First-principles data

r2SCAN on r2SCAN+rVV10 geometries gives a surface Ti atom (bonded to 5 N, and to Br of the adsorbate; level with the adsorbate-free surface's top heavy atom) beside adsorbed atomic Br on clean (100) surface of TiN (adsorbate coverage of 0.86 per nm²) a ground-state Bader charge of Ti of 1.90 e and a Bader atomic charge q(Ti) in the core-hole final state, hole charge counted of 1.52 e.